Task: estimate the r²SCAN+rVV10 result for SiH(NMe2)3 adsorbed on hydroxylated monoclinic HfO2(-111), with 2.3 terminal OH and 2.3 bridging OH per nm² (not dissociated, surface concentration 0.76E14 cm-2).
Answer: closest bonding distance of adsorbate N to surface Hf 2.53 Å, shortest H-bond distance r(H···N), surface O-H donor 2.15 Å, largest change in Si-N bond length on adsorption 0.100 Å, largest change in C-N bond length on adsorption 0.045 Å and largest change in C-H bond length on adsorption -0.012 Å

Q: What does rev-vdW-DF2 give for the SiHN(CH3)2/HfSi(210) adsorption system (Si-terminated surface, crystal axes chosen so that b < c < a)?
A: The shortest interfacial N–Hf bond, adsorbate N to surface Hf is 2.31 Å, the shortest Si-Si bond length at the adsorbate/surface interface is 2.44 Å, the shortest interfacial Si–Hf bond, adsorbate Si to surface Hf is 2.66 Å, the internal C-N bond length of the adsorbate is 1.48 Å, the internal N-Si bond length of the adsorbate is 1.88 Å and the internal Si-H bond length of the adsorbate is 1.51 Å.

Task: estimate the rev-vdW-DF2 result for NHN(ads) on HfN(100) with Hf/N termination (remark: the program warned about an electronic state).
Answer: shortest interfacial N–Hf bond, adsorbate N to surface Hf 2.00 Å, intramolecular N–N bond length of the adsorbed species 1.33 Å and internal N-H bond length of the adsorbate 1.03 Å